Simulation summary

formula & case & method & remark & FS segregation energy from bulk MoSi$_{2}$ substitution to the Ru fracture surface (negative = bound) [eV] \\
\hline
Al-for-Mo substitution at the coincidence interface of Ru(0001) on tetragonal MoSi$_{2}$(110) & 1.24 nm² of interface per solute atom, supercell with 7:19 surface cells, rotation angle 4.2°, in-plane strains in Ru of 1.6% and 1.3% & r2SCAN meta-GGA & not checked against measurements; an idealized interface, with no sites tried inside the Ru; a lower structure may exist; a lower, rearranged form isn't counted; the conductor would break within itself first & -2.94 \\